[rev-vdW-DF2] NH2 adsorbed on C-precovered Rh(111) with 4.0 C atoms per nm², periodic surface cell of 1.01 square nanometres: shortest bond from adsorbate N to surface Rh = 2.06 Å, longest N-H bond length within the adsorbate = 1.03 Å